| Crystal | System | Functional | Remark | Ru 3d5/2 BE (vs. EF, one-point calibration to experiment) [eV] | Ru 3d5/2 binding energy shift relative to the substrate peak [eV] |
|---|---|---|---|---|---|
| Ru(0001), with a quarter layer of O in hcp hollows (2×2) | surface Ru atom (bonded to H, O and 9 Ru, and to Si of the adsorbate; 1.0 Å below the adsorbate-free surface's top heavy atom) beside intact adsorbed SiH2(NEt2)2, coverage 0.57 per nm² | RPBE ΔSCF on r2SCAN+rVV10 geometries | its lab check passed, but had no case like this; partly dissociated, with a bond stretched by over 18%; at best metastable, as a reacted form is lower; a bond of the surface opens | 280.16 | 0.16 |